Crystal & Symmetry & System & Theory & Remark & Ionization energy [eV] \\
\hline
Bi$_{4}$Sb$_{2}$Te$_{9}$ & C2/m & ultrathin sheet, layer number N = 1 & r2SCAN+D3(BJ) & - & 5.3 \\
Hg2OI & C2/c & sheet, 2 layers & vdW-DF-cx & doubtful: the cells may differ in a second way, such as a distortion that only some of them made, so their differences needn't come from the stated change & 5.9 \\